According to detailed balance with unit sticking on RPBE//rev-vdW-DF2, Al(N(CH3)2)Cl2 adsorbed on Al-terminated RuAl(100) (remark: the same calculation in rev-vdW-DF2 missed its lab check on binding energies) has a log10 of the desorption rate constant in s⁻¹ (200 °C) of 1.7, a log10 of the desorption rate constant in s⁻¹ (300 °C) of 4.7 and a log10 of the desorption rate constant in s⁻¹ (400 °C) of 6.7.
At the DFT (r2SCAN) level, tetragonal MoSi2 (I4/mmm) (C11b-type, [100] tensile test with a constant 2 GPa hydrostatic tensile preload, lateral and shear stresses relaxed, stress and strain zeroed at the preload) (remark: past the first instability in r2SCAN) shows a lowest phonon frequency (over a small supercell's wavevectors without the translations, negative if imaginary, at 15% tensile strain) of -1.08 THz.
At the LAK on r2SCAN geometries level, an O atom (bonded to 1 In, 1 Ga and 2 Zn; 3.65 Å from the defect) at an O vacancy holding one H (charge +1; as H on metal; the missing O was bonded to 1 In and 2 Zn; nearest metals Zn at 1.8 Å, Zn at 1.9 Å, In at 2.8 Å, Zn at 2.8 Å and Zn at 3.3 Å) in amorphous In-Ga-Zn-O (In:Ga:Zn = 1:1:2) (remark: such values missed their lab check; a learned potential made the glass) shows a quadrupole coupling C_Q of ¹⁷O of -2.92 MHz.
According to DFT (LDA), polar orthorhombic (Pca21) Hf0.5Zr0.5O2 with Mg on 3.12% of the cation sites and compensating vacancies on 1.56% of the O sites ((111) film at +3% biaxial strain, one quasi-random Zr16Hf15MgO63 cell) (remark: not checked against measurements) has a lattice constant a of 5.247 Å, a lattice constant b of 5.063 Å and a lattice constant c of 5.065 Å.
At the r2SCAN+rVV10 level, AlMe3 adsorbed on bare Si0.5Ge0.5(100), with buckled dimers (p(2×2)) (coverage 0.82 per nm², reacted: split into AlC2H6 (on Ge and Si) and CH3 (on Si), 1 Al-C bond opened) (remark: one random arrangement of the alloy) shows a shortest bond from adsorbate Al to surface Si of 2.55 Å, a shortest bond from adsorbate Al to surface Ge of 2.40 Å and a shortest bond from adsorbate C to surface Si of 1.88 Å.
According to PBEsol ΔSCF on r2SCAN geometries, a pair made of a H interstitial and C on the O site in monoclinic ZrO2 (charge -1, on the O site with 4 Zr at 2.15 to 2.27 Å, atom: C with 1 H at 1.10 Å, 4 Zr at 2.19 to 2.26 Å and 5 O at 2.67 to 2.80 Å, part of the defect) (remark: such values missed their lab check; less sure, as charge may have moved towards the hole) has a core-level C 1s binding-energy shift (relative to interstitial C at charge +4) of -10.14 eV.
At the DFT (r2SCAN) level, the O atom (of those within 4 Å) whose 1s level changes most at an O vacancy holding two H (charge 0) in low-density amorphous structure of InGaZnO4 at 4.75 grams per cubic centimetre (remark: such values missed their lab check; a learned potential made the glass) shows a size of the quadrupole coupling C_Q of ¹⁷O (mean over 8 sites) of 4.06 MHz, a size of the quadrupole coupling C_Q of ¹⁷O (lowest of 8 sites) of 2.28 MHz, a size of the quadrupole coupling C_Q of ¹⁷O (highest of 8 sites) of 5.31 MHz and a scatter (1σ) of the size of the quadrupole coupling C_Q of ¹⁷O (over 8 sites) of 1.20 MHz.
At the PW6B95-D3(BJ)//ωB97X-D3(BJ) level, the gas-phase abstraction WH2Cp2 + Cl → WHCp2 + HCl (remark: the same calculation in ωB97M-V missed its lab check on activation energies; the saddle lies below the separated products; strong spin-orbit coupling is left out) shows an activation enthalpy at 298 K (from separated reactants, doublet path) of -135.8 kJ/mol.
According to r2SCAN+rVV10, one He atom in low-density SiO2 glass (most stable site in a single supercell, center 3.09 Å from the nearest unperturbed host atom, shortest guest–host distance d(He–O) = 3.10 Å, static) (remark: the glass is a bond-switching model) has a Bader charge of He of -0.01 e, a largest displacement of an atom of the glass of 0.02 Å and a strain energy of the glass of 0.00 eV.
At the a mean-field microkinetic model on optB88-vdW//rev-vdW-DF2 (worse than guessing on published processes) level, thermal ALD of NiSi on Ni/Si-terminated NiSi(111) from Ni(iPr-amd)2, then Si2Cl6, then H2 (doses: 10 Pa for 2 s then 100 Pa for 10 s then 100 Pa for 10 s, with 5 s purges, iPr-amd: N,N'-diisopropylacetamidinate) (remark: this model missed its lab check; growth from the precursor alone may be false; the precursor already loosens a ligand as it lands; the model has no sink for the precursor's carbon, so any that stays limits growth; no growth of NiSi, with solid C favoured; that may be false, as this functional puts deposition too far uphill) shows a net Ni growth per cycle (200 °C) of 0.00 atoms/nm² and a net Si growth per cycle (200 °C) of 0.00 atoms/nm².
According to r2SCAN+rVV10, the reaction NH2(g) + H* → NH3(g) (abstraction by a radical) at a surface N adatom on H-passivated AlN(0001) (2×2) surface with N adatoms (1.00 nm² surface cell) (remark: not checked against measurements) has a reaction energy (from the separated reactants to the separated products) of 0.28 eV.
At the r2SCAN-D4//ωB97X-D3(BJ) level, the gas-phase dissociative electron attachment e⁻ + Zr(NCO)(OMe)3 → Zr(OMe)3⁻ + NCO (remark: not checked against measurements) shows a thermochemical threshold energy at 0 K of 4.94 eV.
According to r2SCAN+rVV10, the reaction Ru(chd)(CO)3 → C9H7O3Ru* + H* (by C-H scission; Ru(chd)(CO)3 = tricarbonyl(1,3-cyclohexadiene)ruthenium) at a full inhibitor layer of butanethiol (bound by BuSH → C4H9S* + ½ H2; 5.7 per nm²), less one molecule per cell, on clean Ru(0001) (1.57 nm² supercell) (remark: not checked against measurements; a product has no bond to the surface, and might desorb) has a reaction energy (from the separated reactants to the adsorbed products) of 0.49 eV.
At the harmonic transition-state theory on optB88-vdW//rev-vdW-DF2 level, the elementary step CH* → C* + H* on RhAl(110) (Al/Rh-terminated) (remark: the same calculation in rev-vdW-DF2 missed its lab check on barriers) shows a log10 of the forward rate constant in s⁻¹ (200 °C) of -1.5, a log10 of the forward rate constant in s⁻¹ (300 °C) of 1.1, a log10 of the forward rate constant in s⁻¹ (400 °C) of 2.9 and a log10 of the backward rate constant in s⁻¹ (300 °C, per site at unit coverages) of 5.7.
According to ωB97M-V//ωB97X-D3(BJ), gaseous Cr(acac) (name: (acetylacetonato)chromium) (remark: not checked against measurements) has a vertical ionization energy of 6.10 eV, an adiabatic ionization energy of 5.56 eV, a vertical electron affinity of 0.18 eV, an adiabatic electron affinity of 0.44 eV and an anion vertical detachment energy of 0.64 eV.
At the DFT (r2SCAN) level, a substitutional fluorine impurity (F_O) in an amorphous oxide of Ga and Zn in the atomic ratio 1:5 (site: O, original bonds: Zn 1.90/1.95/1.99/2.06 Å, Fermi level: CBM, reference states: ½F2 and ½O2) (remark: a learned potential made the glass; not checked against measurements; one site in one model; includes a lasting rearrangement of the glass) shows a formation energy (charge -1) of 0.52 eV.
At the CCSD(T)//ωB97X-D3(BJ) level, the process MoCl4(g) + e⁻ → MoCl3(g) + Cl⁺(g) + 2e⁻ (remark: not checked against measurements) shows a thermochemical threshold energy at 0 K of 16.24 eV.
According to r2SCAN+rVV10, Nb- and N-doped o-ZrO2 (Pca2₁), Nb on 3.12% of cation sites and N on 1.56% of anion sites (σ = 0, Zr31NbO63N SQS (one configuration), homogeneous P reversal through P4_2/nmc) has a mean travel of the anions relative to the cations of 0.572 Å and an effective charge of an anion over its travel of -1.97 e.
According to r2SCAN+rVV10//rev-vdW-DF2, the reaction Ni(iPr-amd)* → Ni* + iPr-amd* on Si-terminated NiSi2(111) (iPr-amd: N,N'-diisopropylacetamidinate) (remark: this method puts whole depositions too far uphill) has a reaction energy (each species adsorbed separately) of 0.55 eV.
According to DFT (r2SCAN), Al substituting for Co at the coincidence interface of Si-terminated CoSi2(111) with N-terminated WC-type TaN(0001) (0.86 nm² of interface per solute atom, surface cell ratio 7:12, relative rotation 10.9°, residual TaN strain -2.2% / -2.2%) (remark: not checked against measurements; an idealized interface, with no sites tried inside the TaN; a lower structure may exist; the clean interface may be only metastable; the conductor would break within itself first; the fracture surfaces are metastable) has a free-surface segregation energy from a substitutional site in bulk CoSi2 (negative if bound) (solute on the CoSi2 fracture surface) of -1.80 eV.
At the r2SCAN+rVV10//rev-vdW-DF2 level, the elementary step hfac* + CH3OH* → H(hfac)* + CH3O* over Rh(111) (Hhfac: hexafluoroacetylacetone (enol), hfac: hexafluoroacetylacetonate) (remark: not checked against measurements; the slab's lower magnetic state isn't used) shows a reaction energy (each species adsorbed separately) of -0.16 eV.
According to ωB97M-V//ωB97X-D3(BJ), the gas-phase dissociation BHCl2⁻ → BCl2⁻ + H (remark: not checked against measurements) has a dissociation energy at 0 K of 3.24 eV.
At the DFT-PBEsol level, O-substituted wurtzite AlN (anion-site fraction 6.25%) with compensating cation vacancies (cation-site fraction 2.08%) (σ = 0, Al47N45O3 supercell) shows a static permittivity perpendicular to c (at fixed strain) of 8.04 and a static permittivity along c (at fixed strain) of 9.89.
According to hybrid DFT (HSE06), a pair made of a vacant O site and Nb on the Hf site in monoclinic HfO2 (at the O site with 4 Hf neighbors (average distance 2.20 Å), spin moment 2 μB in the -1 charge state and 1 μB in the -2 charge state) (remark: such values missed their lab check) has a relaxation energy (charge -1, from the geometry of charge -2) of 0.84 eV, a Huang Rhys factor (charge -1, from the geometry of charge -2) of 23, an effective phonon energy (charge -1, along the -1/-2 configuration coordinate) of 28 meV, a relaxation energy (charge -2, from the geometry of charge -1) of 0.74 eV, a Huang Rhys factor (charge -2, from the geometry of charge -1) of 20 and an effective phonon energy (charge -2, along the -1/-2 configuration coordinate) of 28 meV.